First-principles data

monoclinic HfO2(-111) fluorinated to 18.3 F atoms/nm², surface Hf atom (bonded to 4 F and 4 O; 2.2 Å below the adsorbate-free surface's top heavy atom) beside intact adsorbed AsH3, coverage 0.76 per nm² by HSE06 ΔSCF on r2SCAN+rVV10 geometries (remark: its lab check passed, but had no case like this; the surface is metastable, as it has a lower form; a bond of the surface opens; less sure for a transition metal in a compound) => EB(Hf 4f7/2) − EB(substrate Hf 4f7/2) 1.02 eV